(01-18)-oriented CdAlAsSe surface [R3m, #160] / r2SCAN+rVV10 / surface energy 0.71 J/m2
(11-1)-oriented KBi<sub>5</sub>Nb<sub>4</sub>O<sub>18</sub> surface [Cm, #8] / DFT (r2SCAN) / surface energy 0.75 J/m2
AgTiO(PO4) [Pna21], (001) surface / DFT (r2SCAN) / surface energy 0.77 J/m2
(010)-oriented NbBe surface [Cmcm, #63] / DFT (r2SCAN) / surface energy 2.46 J/m2
CaMgPb [Pnma], (101) surface / DFT (r2SCAN) / surface energy 0.72 J/m2
Pd2AgGa [P4/mmm], (103) surface / DFT (r2SCAN) / surface energy 1.30 J/m2
InZr3N2 [P63/mmc], (10-11) surface / DFT (r2SCAN) / surface energy 1.66 J/m2
GeSi2As3 [Cm], (001) surface / r2SCAN+D4 / surface energy 0.12 J/m2